Calculated properties

ωB97M-V/SMD//B3LYP-D4 run on aqueous AlCl2(H2O)-PH2 + H3PO4 reaction (Al–P cleavage, AlP cluster model), 3 further explicit waters, etchant at 1 mol/L, a path on which the metal first binds the new group (remark: this method missed its lab check; the change with temperature is unreliable; the vibrations don't confirm a saddle; the metal has fewer neighbors than in many solids, so may react far more easily than its film; the metal may hold too few waters; ωB97M-V's barriers on metals are below measured ones) finished: Gibbs energy barrier at 80 °C (largest rise from the reactants or any minimum reached first) = 44.6 kJ/mol, log10 of the Eyring rate per bond in s⁻¹ (80 °C, 1 mol/L of etchant) = 6.3, Gibbs energy barrier at 160 °C (largest rise from the reactants or any minimum reached first) = 45.8 kJ/mol, log10 of the Eyring rate per bond in s⁻¹ (160 °C, 1 mol/L of etchant) = 7.4
DFT (r2SCAN) run on HfZrO4 [Pc], C on O's site next to C on O's site, polar orthorhombic phase, Hf and Zr in alternate (001) planes, charge +4, at a 4-fold site of O, C1 symmetry, local vibrational mode: the 4th highest of 4 (remark: its lab check passed, but had no case like this; the structure may be metastable in r2SCAN; may lie within the host's longitudinal optical band) finished: harmonic wavenumber = 828 cm-1, harmonic wavenumber (¹³C in place of ¹²C at both of the defect's C) = 814 cm-1
PBEsol on r²SCAN geometries run on Ir_i in amorphous HfAl2O5, charge +2, Fermi level at mid-gap, mean over cells' lowest sites (remark: not checked against measurements; a learned potential made the glass; the glass settled further in some cells) finished: solution energy (against bulk Ir) = 3.51 eV, solution energy (against a free Ir atom) = -4.86 eV
r²SCAN+rVV10 run on amorphous SiO2 slab carrying 4.1 F atoms per nm² of surface, etch step (*O)SiF3 + HF(g) + NH3(g) → *OH + NH3(g) + SiF4(g) (HF breaking the last Si-O back bond, with NH3 as the proton's relay; once the site has reacted with 2 HF), at the Si that starts bonded to F at 1.56, F at 1.57, F at 1.57 and O at 1.60 Å, whose 1.60 Å bond breaks, 1.45 nm² cell (remark: one patch of a glass that a learned potential made; one site of one small amorphous model; the surface is metastable, as it has a lower form) finished: change in the cell's outward dipole (after the step, with any gaseous product gone, from the surface before the step) = 0.17 e Å
PBE0-D3(BJ)/SMD//B3LYP-D4 run on the aqueous cleavage of the Ge-Ge bond of GeH2(OH)-GeH3 (a cluster model of germanium) by NH2O⁻, 3 further explicit waters, etchant at 1 mol/L, associative path (remark: this method missed its lab check; the change with temperature is unreliable; ωB97M-V's barriers for Ge and SiGe are far above those from measured etch rates) finished: log10 of the Eyring rate per bond in s⁻¹ (80 °C, 1 mol/L of etchant) = 0.1
ωB97M-V with measured sublimation enthalpies run on reaction Cu(dmap)2(g) + 2 Al(C2H5)3(g) → Cu(s) + 2 Al(C2H5)2(dmap)(g) + 2 C2H4(g) + H2(g), dmap: 1-dimethylamino-2-propoxide (remark: this method missed its lab check) finished: reaction enthalpy at 298 K = -3.24 eV
harmonic transition-state theory on optB88-vdW//rev-vdW-DF2 run on reaction AlH3(N(CH3)3)* → AlH3* + N(CH3)3* on Al/Co-terminated CoAl(110) precovered with 17.6 Co per nm², 0.91 nm² cell (remark: the same calculation in rev-vdW-DF2 missed its lab check on clean surfaces' barriers; the barrier may be far too high, as the path may not begin at the reactant's lowest pose; the path may rise further; only an estimate, as no saddle converged; may be too fast, as any rise to the separated fragments isn't counted; further bonds break past the saddle) finished: log10 of the reaction probability per collision from the gas (300 °C) = -7.4
DFT (r2SCAN) run on amorphous In-Ga-O with In:Ga = 3:1, In atom (bonded to 5 O; 2.68 Å from the defect) at interstitial H (charge +1; as a hydroxyl; nearest metals In at 2.7 Å, In at 2.7 Å, In at 2.8 Å, Ga at 3.1 Å and In at 3.5 Å) (remark: not checked against measurements; a learned potential made the glass; without the cell's charged background, about 0.2 eV higher per unit of positive charge; with the core hole its sign may differ) finished: initial-state In 1s binding-energy shift (relative to its element's mean in the defect-free film) = 0.13 eV, initial-state In 1s binding-energy shift (relative to the same atom without the defect) = 0.33 eV
hybrid DFT (HSE06) run on ordered Mg0.75Cd0.25Te [P-43m, no. 215], Ag_Cd center, an ordered alloy finished: distance from the Ag atom to its nearest neighbour, Te (charge 0) = 2.78 Å, displacement of the Ag atom from the lattice site (charge 0) = 0.02 Å, distance from the Ag atom to its nearest neighbour, Te (charge -1) = 2.81 Å, displacement of the Ag atom from the lattice site (charge -1) = 0.01 Å
HSE06 on r²SCAN geometries run on elemental silicon (Si) [Fd-3m, no. 227], molybdenum on the silicon site at the undissociated 60° dislocation, Burgers vector 1/2⟨110⟩, line along ⟨110⟩, glide plane (111), core structure: glide set, with a 5/7 ring and its core atoms paired along the line, one defect per 15.4 Å of line (remark: the same calculation in r2SCAN missed its lab check) finished: binding energy to the dislocation (positive if they attract, charge 0) = 1.04 eV
HSE06-D3(BJ) on r²SCAN+rVV10 geometries run on one Br atom on free-standing monolayer h-BN with a single B vacancy whose 3 rim atoms are replaced by O, where it lands finished: net spin moment = 1 μB, theoretical gap between the filled and empty levels at Γ (in a periodic sheet of 71 atoms) = 1.84 eV
r²SCAN+rVV10 run on Si40C44H60 model of a-SiC:H at 42 at% H, reaction Si-CH3 + HBr → Si-Br + CH4 of one molecule with one Si-CH3 bond, at one 1.87 Å bond picked for a low transition state, with the attacked Si bonded to 1 H and 3 C, and the leaving C to 3 H and 1 Si at angles of 107°, 112° and 114° to the bond (remark: the glass is a bond-switching model) finished: zero-point correction to the energy of the molecule beside the bond before it reacts (relative to the free gas and the empty glass) = 0.06 eV, zero-point correction to the reaction energy (from the free gas and the empty glass, with the by-product removed to the gas) = 0.08 eV
optB88-vdW//rev-vdW-DF2 run on reaction MoHCp2* → MoCp2* + H* on Si-terminated hexagonal MoSi2(10-11) (remark: the same calculation in rev-vdW-DF2 missed its lab check; the surface itself rearranges) finished: activation barrier from the adsorbed reactant = 0.33 eV
DFT (r2SCAN) run on GaSb [F-43m], O on Sb's site at the Sb core of the 30° Shockley partial, Burgers vector 1/6⟨112⟩, line along ⟨110⟩, glide plane (111), core structure: glide set, with its core atoms paired along the line, one defect per 17.3 Å of line (remark: not checked against measurements) finished: transition level above the bulk valence band (+1/-1, in the bulk) = 0.17 eV
DFT (r2SCAN) run on hexagonal gallium mononitride, Hg_Ga center, charge -1, atom: N with 3 Ga at 1.89 to 1.90 Å and 1 Hg at 2.23 Å, 2.2 Å from the defect finished: Bader charge of N (ground state) = -1.53 e, change in the Bader charge of N (from the perfect crystal) = 0.08 e
binary-encounter-Bethe (BEB) theory on Hartree-Fock orbitals with an ωB97M-V threshold run on gaseous CuCl(C2Me2), name: (2-butyne)chlorocopper (remark: not checked against measurements; its ionization threshold is unsure) finished: total electron-impact ionization cross section at 10 eV = 0.148 Å², total electron-impact ionization cross section at 12 eV = 0.819 Å², total electron-impact ionization cross section at 15 eV = 2.20 Å²